Simulation summary

compound & space group & theory & remark & energy of mixing from Ta3Ag and Hf3Ag in the Pm-3n structure [meV/atom] \\
\hline
Hf₅TaAg₂ & P4̄m2, tetragonal & BEEF-vdW & doubtful: it includes the strain energy of another functional's geometry & -5.725 \\